formula; space group; system; method; result
orthorhombic CaRhAl; No. 62; spin-orbit: if heavy; DFT-r2SCAN; "Allen-Dynes logarithmic average frequency ωln (r2SCAN, any SOC correction included) 13.9 meV; London magnetic penetration depth of the defect-free crystal (r2SCAN plus any SOC correction) 53 nm; clean-limit coherence length (r2SCAN, with any SOC correction) 3696 nm; λ⟨ω²⟩ 130 meV²"
monoclinic Ti5NbC5; No. 8; spin-orbit: if heavy; DFT-r2SCAN; "Allen-Dynes logarithmic average frequency ωln (r2SCAN, any SOC correction included) 44.9 meV; product λ⟨ω²⟩ of EPC constant and mean square phonon frequency in r2SCAN, with any SOC correction 845 meV²; thermodynamic critical magnetic field at 0 K 0 mT"